First-principles data

- clean Cu(111) surface, surface Cu atom (bonded to 9 Cu, and to O of the adsorbate; 0.1 Å above the adsorbate-free surface's top heavy atom) beside intact adsorbed 2,2,6,6-tetramethyl-3,5-heptanedione (enol), θ = 0.67 nm⁻²: PBEsol ΔSCF on r2SCAN+rVV10 geometries (remark: its lab check passed, but had no case like this) core-level Cu 2p3/2 binding energy (from the Fermi level, calibrated to one measured line) 932.45 eV, core-level Cu 2p3/2 binding-energy shift (relative to the substrate's own line) -0.36 eV